GdBO3 [C2/c] / r2SCAN / density 6.34 g/cm³ / energy above competing phases -76 meV/atom / cohesive energy 7.06 eV/atom
Al4SnO7 (aluminum tin oxide) [Pmn2_1], H_i / derived from HSE06, and from the study of a defect (r²SCAN, against HSE06's band edges) / formation energy of H⁺ at hydrogen's donor level 1.94 eV
TaOI2 [C2/m] / HSE06 / calculated least direct gap 1.85 eV
Ag3InGa2Se6 (silver indium gallium selenide) [I-4] / HSE06 / calculated least direct gap 1.26 eV
Ba3SrCa2W2O12 [P1] / r2SCAN / net magnetic moment 0.00 μB per atom
Na2BrCl [P4/mmm] / r2SCAN / net magnetic moment 0.00 μB per atom
Ho5InTe4 (holmium indium telluride) [I4/m] / r²SCAN+rVV10 / formation energy -1.35 eV per atom
Ba-La-In-Bi compound Ba4LaIn4Bi5 [P4nc] / r²SCAN+rVV10 / formation energy -0.89 eV per atom
Bi2Si2O7 [C2/m] / HSE06 / calculated band gap 3.49 eV
Ag2GeTe2Se [Cmc21], interstitial Zn / the study of a defect in HSE06 (with r²SCAN+rVV10's lattice and size correction) / defect's donor level by HSE06, below the conduction-band bottom 0.35 eV / defect's deepest level by HSE06, from the nearer band edge 0.32 eV
Pb3GeTe4 [P4/mmm] / r²SCAN+rVV10 / volume 32.5 Å³ per atom
B2 HfRu [Pm-3m] / r2SCAN / net magnetic moment 0.00 μB per atom
ZrGa [Cmcm], (010) surface / r2SCAN / work function 3.16 eV
Ba3Si6O9N4 [P3] / derived from HSE06, and from the study of self-trapping (r²SCAN, with the carrier's self-interaction removed), with any spin-orbit correction / calculated band gap, with any spin-orbit shift, less the depth of the self-trapped electron's level 3.45 eV
Sr16Rh8Ta7AsO48 [I4/m] / r²SCANh / formation energy -2.69 eV per atom
Ir3Si2 (iridium silicide) [P-3m1], single gallium impurity atom / PBEsol / heat of solution of Ga -0.41 eV / heat of solution of Ga at saturation 0.38 eV / change of volume by one atom of Ga 2.4 Å³